Simulation summary

Formula	Symmetry	System	Method	Calculated band-gap energy [eV]
rhombohedral ordered AlAs<sub>0.5</sub>Sb<sub>0.5</sub>	R3m	+2.4% biaxial strain parallel to (10-10), zero out-of-plane strain	PBE0@PBE	1.39